r2SCAN gives Sr2Ir4Sn3Sb [P-4m2] a shear modulus G of 36.6 GPa, a Young modulus of 99.5 GPa, a Poisson's ratio σ of 0.36, a ρ_calc of 10.6 g/cm^3, a bulk modulus under hydrostatic loading of 117 GPa and a Ranganathan–Ostoja-Starzewski anisotropy index of 0.03.
HSE06 gives Sr2CoMoO6 [P-1] a computed band-gap energy of 2.47 eV.
HSE06 predicts that Ba7Nb(BO3)6 [R-3] has a computed band-gap energy of 2.19 eV.
r2SCAN predicts that La6CoIr2 [P21/c] has an atomic volume of 30.0 A^3/atom.
r2SCAN predicts that Tm4Si2O7S3 [I41/amd] has a VB1–VB2 splitting of 0.08 eV.
r2SCAN gives CaNF [C2/m] a compression modulus of 79 GPa.
r²SCAN+rVV10 predicts that Ra2PoSe2 [I4/mmm] has a mean Bader effective charge Q_B of Ra of 1.46 e, a mean Bader effective charge Q_B of Po of -0.47 e and a mean Bader effective charge Q_B of Se of -1.23 e.
r²SCAN+U shifted to the HSE06 gap predicts that NiP4O11 [P21/c] has a long-wavelength index of refraction of 1.58, a high-frequency dielectric constant of 2.51, an optical constant n at 589 nm of 1.60, a long-wavelength birefringence of 0.038, an optical birefringence at 589 nm of 0.039 and an Abbe coefficient of 76.
r²SCAN+U gives K2NaCoF6 [Immm] a mean K Bader volume of 18.8 Å^3, a mean Na Bader volume of 7.3 Å^3, a mean Co Bader volume of 7.0 Å^3 and a mean F Bader volume of 14.7 Å^3.
HSE06 gives C8H10FNO4 [C2] a computed band-gap energy of 6.16 eV.
r2SCAN predicts that Ca13Mg2 [P-1] has a mean Bader effective charge Q_B of Ca of 0.49 e and a mean Bader effective charge Q_B of Mg of -2.78 e.
r²SCAN+rVV10 predicts that Ce6US12 [R-3] has a modulus of the Ce atomic spin moment with SO coupling of 0.81 μ_B, a modulus of the U atomic spin moment with SO coupling of 1.17 μ_B and a net spin moment with SOC of 5.85 μB per formula unit.
r²SCAN+U gives Mg3Ni3MnO8 [R-3m] a computed smallest direct gap of 2.84 eV.
r2SCAN gives TaNb2Mn8Al [P3m1] a ρλ along the worst axis of 58.2 ×10⁻¹⁶ Ω m².
r²SCAN+rVV10 gives Rb3Tl2InCl6 [C2/m] a mean Rb Bader volume of 28.3 Å^3, a mean Tl Bader volume of 33.1 Å^3, a mean In Bader volume of 32.2 Å^3 and a mean Cl Bader volume of 36.2 Å^3.
r2SCAN predicts that Ba3Rh4Zn2 [C2/m] has an optical dielectric constant (real part, 633 nm) of -0.60 and a dielectric loss factor ε″ at 633 nm wavelength of 18.